OH-terminated amorphous SiO$_2$ (4.1 OH nm⁻²), MoCl5 adsorbed on a full inhibitor layer of (3-aminopropyl)triethoxysilane (bound by APTES + H* → SiC7H18NO2* + C2H6O; 1.4 per nm²), surface cell area 1.45 nm²; transition-state theory on r2SCAN+rVV10 (remark: not checked against measurements; one patch of a glass that a learned potential made; the slab has a lower form; with estimated vibrations); Arrhenius activation energy for molecular desorption (400 °C): 0.51 eV; log10 of the pre-exponential factor for molecular desorption in s⁻¹ at 400 °C: 16.5; base-10 logarithm of the rate constant for desorption of the intact molecule in s⁻¹ at 250 °C: 11.6; base-10 logarithm of the rate constant for desorption of the intact molecule in s⁻¹ at 400 °C: 12.7